DFT results

Mn3 S8 Te1 in R$\bar{3}$m / r2SCAN+rVV10 / NN Mn–S separation: 2.36 Å / NN Te–S separation: 2.56 Å
La2 Pd1 Rh4 Sb3 in P$\bar{4}$m2 / r2SCAN / abs(C$_{Q}$) for Pd: 17.7 MHz / highest nuclear quadrupole resonance frequency of palladium: 5.32 MHz
GeTe2 in Ibam / r2SCAN+rVV10 / CIE L*: 64 / CIELAB red-green coordinate a*: -1 / b* coordinate in CIELAB colour space: 0.00 / C*$_{ab}$: 2
SrCrF6 in R-3 / r2SCAN+U / m*$_{DOS}$ (electrons): 4.7 m_e / conduction-band effective DOS at 300 K: 2.5e+20 cm^-3 / ΔE to next CB (same spin): 2.87 eV / ΔE from CBM to opposite-spin CBM: 1.53 eV / hole mass: 12 m_e / DOS effective mass m*$_{DOS}$ (holes): 12 m_e